Within DD-PBE0 on HSE06 geometries, Zn on Si's site in diamond cubic Si (Fd-3m) (charge 0, spin 1, about C3v symmetry, nucleus: Si with 3 Si at 2.33 to 2.35 Å and 1 Zn at 2.45 Å, 2.45 Å from the atom with the most spin, mean of 3 alike) (remark: the ground state is unsure; sensitive to the k-mesh; the isotropic part lacks core polarization) is found to have an isotropic ²⁹Si hyperfine coupling a of -31.5 MHz and an axial ²⁹Si hyperfine coupling b (A∥ = a + 2b) of -12.7 MHz.